Calculated properties

rev-vdW-DF2 run on cyclo[CCH₂CH₂CHCHCHCH₂CH]* + O* → cyclo[CCH₂CH₂CCHCH₂CHCH]* + OH* on Ir(100) (remark: this method missed its lab check) finished: activation barrier from the separately adsorbed reactants = 0.78 eV
r2SCAN+rVV10//rev-vdW-DF2 run on Rh(cod)(a) + O(a) → Rh(cyclo[CH₂CH₂CHCHCH₂CHCHCH])(a) + OH(a) on the Rh(100) facet, cod: 1,5-cyclooctadiene (remark: the same calculation in rev-vdW-DF2 missed its lab check) finished: activation barrier from the separately adsorbed reactants = 1.18 eV
RPBE//rev-vdW-DF2 run on reaction Ru(cymene)(chd)* + O* → Ru(cyclo[CH2CHCHCHCHCH])(cymene)* + OH* on Ru(10-15) precovered with 5.9 O per nm², 1.69 nm² cell, chd: 1,3-cyclohexadiene, cymene: p-cymene (remark: the layer rearranges into a higher form than its reference, and a lower one may exist; an adsorbate's ring lies on the surface, and has nearly left its metal; an adsorbed state may be short-lived; it may split as it lands; the barrier may be far too high, as the path may not begin at the reactant's lowest pose; the search may have missed a lower arrangement of the layer) finished: activation barrier from the separately adsorbed reactants = 1.75 eV
rev-vdW-DF2 run on Ni(TMEDA)Cl₂* + Al(C₂H₅)₂* → Ni(TMEDA)Cl* + Al(C₂H₅)₂Cl* on Al-terminated Ni₂Al₃(101̄1), tmeda: tetramethylethylenediamine (remark: this method missed its lab check) finished: activation barrier from the separately adsorbed reactants = 0.64 eV